Simulation summary

Calculations on Hᵢ⁰ in Pt₇Ag (Fm-3m) (32-atom supercell, Pt-rich conditions) with PET-OMAD-S (machine-learned potential) yield an E_form of 0.35 eV.

With BEEF-vdW, we obtain for a neutral O vacancy (next to 1 Al) in Sr4MoAlO8 (Cmmm) (28-atom cell, from the pure elements) (remark: doubtful: it includes the strain energy of another functional's geometry) an E_form of 5.07 eV.

Calculations on Va_Ti⁰ (6-fold site) in Ti₇Al₆ (R-3m) (52-atom supercell, Al-rich conditions) with PBEsol yield an E_form of 0.59 eV.

Calculations on Cuᵢ⁰ in ScCuSnS₃ (P2₁/m) (relative to the pure elements, supercell of 36 atoms) with LDA (remark: doubtful: it includes the strain energy of another functional's geometry) yield an E_form of 0.62 eV.

With r2SCAN, we obtain for Hᵢ⁰ in Mg₃Pb₄Se₇ (C2/m) (relative to the pure elements, supercell of 42 atoms) an E_form of 1.78 eV.

Calculations on Te_Se⁰ in Ag₂CdSiSeTe₃ (Cm) (relative to the pure elements, supercell of 32 atoms) with r2SCAN yield an E_form of 0.44 eV.

With PET-MAD-S 1.6 (machine-learned potential), we obtain for Va_Hf⁰ in Hf₃Ti₂Pt₃ (P6₃/mcm) (relative to the pure elements, supercell of 32 atoms) an E_form of 3.55 eV.

Calculations on a neutral Cu-on-Fe antisite in LaFe4Cu3O12 (Im-3) (40-atom cell, from the pure elements) with BEEF-vdW (remark: doubtful: it includes the strain energy of another functional's geometry) yield an E_form of 2.04 eV.

With r²SCAN+SOC, we obtain for a neutral Nb-on-Ti antisite (site 1 of 4) in HfTi4NbN6 (P4mm) (48-atom cell, from the pure elements) (remark: doubtful: it includes the strain energy of another functional's geometry) an E_form of 1.41 eV.

With SevenNet-l3i5+D3(BJ) (machine-learned potential), we obtain for Va_Cs⁰ (site 1 of 2) in Cs₂BrClF₂ (I4mm) (relative to the pure elements, supercell of 30 atoms) an E_form of 4.27 eV.

Calculations on Va_N⁰ (next to 4 Hf and 2 Nb) in HfNbN₂ (Pbcm) (relative to the pure elements, supercell of 32 atoms) with r2SCAN (remark: doubtful) yield an E_form of 3.37 eV.

With r2SCAN, we obtain for Zn_Cd⁰ (site 1 of 3) in Cd₃ZnSe₃Te (Pm) (relative to the pure elements, supercell of 32 atoms) an E_form of -0.03 eV.

With BEEF-vdW, we obtain for Al_Au⁰ in La₂AuAl₆Ge₄ (R-3m) (relative to the pure elements, supercell of 52 atoms) (remark: doubtful: it includes the strain energy of another functional's geometry) an E_form of 2.04 eV.

Calculations on Va_Cd⁰ in hexagonal CsCdBr₃ (relative to the pure elements, supercell of 30 atoms) with AM05 (remark: doubtful: it includes the strain energy of another functional's geometry) yield an E_form of 4.24 eV.

Calculations on Va_Ti⁰ in Ti₃Nb₃Ge₂Si (P31m) (relative to the pure elements, supercell of 27 atoms) with r2SCAN yield an E_form of 1.77 eV.

With HSE06, we obtain for Va_O⁰ (next to 2 Ir) in pyrochlore iridate Lu₂Ir₂O₇ (relative to the pure elements, supercell of 44 atoms) (remark: doubtful: it includes the strain energy of another functional's geometry) an E_form of 3.09 eV.

With PBEsol, we obtain for Va_Si⁰ (site 1 of 5) in Ge₁₀Si₅C (P1) (relative to the pure elements, supercell of 32 atoms) (remark: doubtful: it relaxed to a cell whose proportions differ from the given one's by over 8%) an E_form of 2.21 eV.

Calculations on Va_Al⁰ in NbAuAl (I4mm) (relative to the pure elements, supercell of 27 atoms) with HSE06 (remark: doubtful: it includes the strain energy of another functional's geometry) yield an E_form of 1.94 eV.

With HSE06, we obtain for a neutral Se-on-S antisite (next to 2 Mo and 1 Nb) in NbMoS2Se2 (P-1) (24-atom cell, from the pure elements) (remark: doubtful: it includes the strain energy of another functional's geometry) an E_form of 0.25 eV.

Calculations on Va_F⁰ (next to 1 Ag) in SrAg₂BiF₈ (P-1) (relative to the pure elements, supercell of 36 atoms) with SevenNet-l3i5 (machine-learned potential) yield an E_form of 1.44 eV.

Calculations on a neutral H interstitial in CaIrSn3 (I4mm) (25-atom cell, from the pure elements) with PET-MAD-S 1.6 (machine-learned potential) yield an E_form of 0.22 eV.

Calculations on W_Te⁰ (next to 2 Mo and 1 W) in WMo₃Se₆Te₂ (Pm) (relative to the pure elements, supercell of 24 atoms) with PET-OMAD-S (machine-learned potential) (remark: doubtful: it includes the strain energy of another functional's geometry) yield an E_form of 4.79 eV.

Calculations on Va_Sc⁰ in cubic ScN (32-atom supercell, Sc-rich conditions) with PBEsol (remark: doubtful: a missing or small moment may come from starting with too little spin, or none) yield an E_form of 9.70 eV.

Calculations on Va_Hf⁰ in HfZr₅N₃ (Cmmm) (relative to the pure elements, supercell of 36 atoms) with HSE06 (remark: doubtful: it includes the strain energy of another functional's geometry) yield an E_form of 4.38 eV.

With PBEsol, we obtain for a neutral Sb vacancy (site 1 of 7) in In6GaSb7 (P1) (28-atom cell, from the pure elements) an E_form of 2.36 eV.

With PBEsol, we obtain for a neutral Sn-on-Ti antisite in WTi2SnS8 (C2/m) (36-atom cell, from the pure elements) an E_form of 3.09 eV.

With PBEsol, we obtain for Va_In⁰ in CsK₂InCl₆ (R3) (relative to the pure elements, supercell of 40 atoms) an E_form of 7.04 eV.

Calculations on a neutral Mg-on-In antisite in MgInCl3 (Pm-3m) (40-atom cell, from the pure elements) with PET-OMat-S (machine-learned potential) (remark: doubtful: the cell's symmetry or starting geometry may have kept it from a lower structure) yield an E_form of 0.83 eV.

Calculations on Va_In⁰ (site 5 of 7) in In₇GaP₇As (Pm) (relative to the pure elements, supercell of 32 atoms) with MS-PBEl (remark: doubtful: it includes the strain energy of another functional's geometry) yield an E_form of 3.87 eV.

With HSE06, we obtain for a neutral Al vacancy in YInAlN3 (P21) (36-atom cell, from the pure elements) an E_form of 9.77 eV.

With PBEsol, we obtain for a neutral Zn-on-Hg antisite in MgHgZn2Te4 (P3m1) (32-atom cell, from the pure elements) an E_form of -0.58 eV.

Calculations on a neutral Zr-on-Pd antisite (site 3 of 4) in Hf2ZrPd9 (P4/mmm) (24-atom cell, from the pure elements) with r2SCAN yield an E_form of 2.16 eV.